r2SCAN on HSE06 geometries gives Fe on Mg's site in MgO (Fm-3m) (charge +2, spin 2, about D4h symmetry, nucleus: Mg with 6 O at 2.05 to 2.16 Å, 3.01 Å from the atom with the most spin, mean of 8 alike) a ²⁵Mg nuclear quadrupole coupling constant of 2.38 MHz and a ∫(ρ↑ − ρ↓) dV over the atom's Voronoi cell of 0.001 electrons.

PBEsol on HSE06 geometries predicts that a substitutional O dopant complexed with a substitutional Mg dopant (O_{C}–Mg_{C}) in cubic diamond (carbon) (charge -1, spin 1/2, about Cs symmetry, nucleus: Mg with 1 O at 1.75 Å and 10 C at 1.84 to 2.56 Å, part of the defect, 2.55 Å from the atom with the most spin) has a ²⁵Mg nuclear quadrupole coupling constant of 14.5 MHz and a ∫(ρ↑ − ρ↓) dV over the atom's Voronoi cell of 0.011 electrons.

DD-PBE0 on HSE06 geometries predicts that Mg on Si's site next to P on Si's site in 4H-SiC (P63mc) (4H polytype, charge +1, spin 1, on the quasi-cubic site of Si and the quasi-cubic site of Si, about C1 symmetry, nucleus: Mg with 4 C at 2.08 to 2.15 Å, part of the defect, 2.15 Å from the atom with the most spin) has a ²⁵Mg nuclear quadrupole coupling constant of -12.8 MHz and a ∫(ρ↑ − ρ↓) dV over the atom's Voronoi cell of 0.098 electrons.

PBEsol on HSE06 geometries gives a Mg atom occupying a Ga lattice site complexed with a Fe atom occupying a Ga lattice site (Mg_{Ga}–Fe_{Ga}) in monoclinic gallium(III) oxide (charge 0, spin 2, on the Ga site with 6 O at a mean 2.00 Å and the Ga site with 6 O at a mean 2.00 Å, about C1 symmetry, nucleus: Mg with 6 O at 1.99 to 2.16 Å, part of the defect, 3.05 Å from the atom with the most spin) a ²⁵Mg nuclear quadrupole coupling constant of 6.96 MHz and a ∫(ρ↑ − ρ↓) dV over the atom's Voronoi cell of 0.006 electrons.

DD-PBE0 on HSE06 geometries gives an O atom occupying a P lattice site complexed with a Mg atom occupying a Ga lattice site (O_{P}–Mg_{Ga}) in gallium(III) phosphide (charge -1, spin 1/2, about Cs symmetry, nucleus: Mg with 1 O at 2.00 Å and 3 P at 2.53 to 2.54 Å, part of the defect, 3.41 Å from the atom with the most spin) a ²⁵Mg nuclear quadrupole coupling constant of -9.54 MHz and a ∫(ρ↑ − ρ↓) dV over the atom's Voronoi cell of 0.040 electrons.

r2SCAN on HSE06 geometries gives Si on the N site complexed with a Mg atom occupying a Si lattice site (Si_{N}–Mg_{Si}) in beta-silicon nitride (charge 0, spin 1/2, on the N site with 3 Si at a mean 1.73 Å, about Cs symmetry, nucleus: Mg with 3 N at 2.12 to 2.18 Å and 1 Si at 2.45 Å, part of the defect, 2.53 Å from the atom with the most spin) a ²⁵Mg nuclear quadrupole coupling constant of -17.2 MHz and a ∫(ρ↑ − ρ↓) dV over the atom's Voronoi cell of 0.133 electrons.

DD-PBE0 on HSE06 geometries gives Mg on Al's site next to Mg on Al's site in wurtzite AlN (P63mc) (charge +1, spin 3/2, about C1 symmetry, nucleus: Mg with 4 N at 1.97 to 2.12 Å, part of the defect, 2.09 Å from the atom with the most spin) a ²⁵Mg nuclear quadrupole coupling constant of -17.5 MHz and a ∫(ρ↑ − ρ↓) dV over the atom's Voronoi cell of 0.045 electrons.

r2SCAN on HSE06 geometries gives a W atom occupying a Hf lattice site complexed with a Mg atom occupying a Hf lattice site (W_{Hf}–Mg_{Hf}) in monoclinic hafnia (charge -1, spin 1/2, about C1 symmetry, nucleus: Mg with 7 O at 2.04 to 2.46 Å, part of the defect, 3.19 Å from the atom with the most spin) a ²⁵Mg nuclear quadrupole coupling constant of 5.76 MHz and a ∫(ρ↑ − ρ↓) dV over the atom's Voronoi cell of 0.002 electrons.

DD-PBE0 on HSE06 geometries predicts that a Mg atom occupying a Ge lattice site (Mg_{Ge}) in α-quartz germania (charge +1, spin 3/2, about C2 symmetry, nucleus: Mg with 4 O at 1.90 to 1.97 Å, part of the defect, 1.97 Å from the atom with the most spin) (remark: a lower, rearranged state exists; the ground state is unsure) has a ²⁵Mg nuclear quadrupole coupling constant of 7.73 MHz and a ∫(ρ↑ − ρ↓) dV over the atom's Voronoi cell of -0.015 electrons.

PBEsol on HSE06 geometries predicts that Mg on In's site next to Ti on In's site in bixbyite In2O3 (Ia-3) (charge +1, spin 1/2, on the In site with 6 O at a mean 2.18 Å and the In site with 6 O at a mean 2.19 Å, about C1 symmetry, nucleus: Mg with 6 O at 2.07 to 2.48 Å, part of the defect, 2.48 Å from the atom with the most spin) (remark: a lower, rearranged state exists) has a ²⁵Mg nuclear quadrupole coupling constant of 6.82 MHz and a ∫(ρ↑ − ρ↓) dV over the atom's Voronoi cell of -0.002 electrons.

DD-PBE0 on HSE06 geometries gives a Mg atom occupying an Al lattice site complexed with a F atom occupying an O lattice site (Mg_{Al}–F_{O}) in theta-aluminum oxide (charge +1, spin 1/2, on the O site with 3 Al at a mean 1.83 Å and the Al site with 6 O at a mean 1.93 Å, about C1 symmetry, nucleus: Mg with 5 O at 1.93 to 2.10 Å and 1 F at 2.13 Å, part of the defect, 2.1 Å from the atom with the most spin) (remark: HSE06, which gave the structure, may spread the hole too far) a ²⁵Mg nuclear quadrupole coupling constant of -12.4 MHz and a ∫(ρ↑ − ρ↓) dV over the atom's Voronoi cell of -0.004 electrons.